Simulation summary

polar-face SiO$_{2}$/4H-SiC interface model 4, Si atom (bonded to 4 C at 1.87 to 1.92 Å; 2.9 Å from the defect's centre; 3.2 Å into the 4H-SiC from the interface at the Si face (0001) of 4H-SiC) at a regular C-C bond with added O (charge 0; 0.5 Å into the 4H-SiC from the interface at the Si face (0001) of 4H-SiC) in a stack by r²SCAN ΔSCF on HSE06 geometries (remark: atoms' shifts narrowly missed their lab check; one small model of the interface; a bond of the stack has broken; the named bond stays whole, and another breaks; the frozen core made Si's shifts 12% too large in test molecules) => XPS binding-energy shift of Si 2p from the same atom's defect-free value 0.01 eV